First-principles data

| formula | symmetry | system | theory | deformation potential Ξ of the conduction band [eV] |
|---|---|---|---|---|
| ordered MgSe0.5S0.5 | Pna21 | temperature: 600, bands: hse06, carriers: electrons, doping: 19 | strained cells' levels (r2SCAN, without spin-orbit coupling) | 3.2 |
| CuAu-ordered Ga0.5Al0.5As | P-4m2 | - | strained cells' levels (r2SCAN, without spin-orbit coupling) | 4.5 |
| CuAl3As2Se2 | P-4m2 | - | strained cells' levels (r2SCAN, without spin-orbit coupling) | 2.0 |
| SbAs3Se6 | P21/m | - | strained cells' levels (r2SCAN, without spin-orbit coupling) | 3.0 |
| Sr3P4 | Fdd2 | - | strained cells' levels (r2SCAN, without spin-orbit coupling) | 2.5 |
| Zn2BeO3 | Imm2 | - | strained cells' levels (r2SCAN, without spin-orbit coupling) | 4.4 |
| In4Te3 | Pnnm | - | strained cells' levels (r2SCAN, without spin-orbit coupling) | 2.9 |
| SrY2O4 | Pnma | - | strained cells' levels (r2SCAN, without spin-orbit coupling) | 2.3 |
| PbLa2Te4 | C2/m | - | strained cells' levels (r2SCAN, without spin-orbit coupling) | 2.1 |
| CuBe2GaTe4 | I-42m | - | strained cells' levels (r2SCAN, without spin-orbit coupling) | 0.7 |
| chalcopyrite AgAlS2 | - | - | strained cells' levels (r2SCAN, without spin-orbit coupling) | 5.1 |
| InSe2 | C2/m | - | strained cells' levels (r2SCAN, without spin-orbit coupling) | 2.4 |
| MgGa2SnN4 | Pc | temperature: 900, bands: hse06, carriers: electrons, doping: 19 | strained cells' levels (r2SCAN, without spin-orbit coupling) | 4.2 |
| Sc3InS6 | I41/amd | temperature: 600, bands: hse06, carriers: electrons, doping: 19 | strained cells' levels (r2SCAN, without spin-orbit coupling) | 1.6 |
| Sr3Ga2P4 | C2/c | temperature: 600, bands: hse06, carriers: electrons, doping: 19 | strained cells' levels (r2SCAN, without spin-orbit coupling) | 2.1 |
| BeGeAsP | Cc | - | strained cells' levels (r2SCAN, without spin-orbit coupling) | 1.2 |
| K2MoO4 | C2/m | - | strained cells' levels (r2SCAN, without spin-orbit coupling) | 0.8 |
| BaCu2SnSe4 | Ama2 | - | strained cells' levels (r2SCAN, without spin-orbit coupling) | 2.4 |
| K4U5O15(TeO3)2 | P-1 | - | strained cells' levels (r2SCAN, without spin-orbit coupling) | 0.5 |
| ordered Cd0.2Zn0.8Se | I-4m2 | - | strained cells' levels (r2SCAN, without spin-orbit coupling) | 5.7 |
| LaYO2(O2) | Cm | - | strained cells' levels (r2SCAN, without spin-orbit coupling) | 1.2 |
| Cs2SnSe3 | C2/m | - | strained cells' levels (r2SCAN, without spin-orbit coupling) | 0.7 |
| ordered InSe0.75S0.25 | P63mc | - | strained cells' levels (r2SCAN, without spin-orbit coupling) | 3.7 |
| CuCd2AlTe4 | I-42m | - | strained cells' levels (r2SCAN, without spin-orbit coupling) | 6.4 |